First-principles data

Within rev-vdW-DF2, an adsorbed H atom on the Al-terminated Al3Ta(110) surface precovered with 8.6 O atoms/nm² (A = 1.4 nm²) (remark: the layer rearranges into a lower form than its reference; an adsorbed state may be short-lived; the layer has a lower arrangement that the search missed; the search may have missed a lower arrangement of the layer) is found to have a d(H_ads–Ta_surf), shortest of 1.87 angstrom and a d(H_ads–Al_surf), shortest of 1.98 angstrom.